| formula | symmetry | case | functional | energy of formation [eV] |
|---|---|---|---|---|
| In2GaSe4 | - | neutral In-site vacancy (4-fold site) in a sheet, 28-atom host supercell, chemical potentials taken from the elemental phases | PBEsol | -0.4 |
| PdNiSi2 | Pmc21 | neutral O at an interstitial site, 32-atom host supercell, chemical potentials taken from the elemental phases | PBE | 0.1 |